Calculated properties

Compound; Symmetry; System; Functional; Volume [Å³ per atom]
SrAl2ZrO6; R32; at 16 GPa; rigid-ion Morse (force field); 9.7